Simulation summary

Co2Fe3Ga (space group C2/m) by MACE-MPA-0 (machine-learned potential) (remark: doubtful: the cell and its end members may not have kept one structure) → energy of mixing ΔE_mix (reference states: Co5Ga and Fe5Ga, both in space group C2/m) -18.11 meV/atom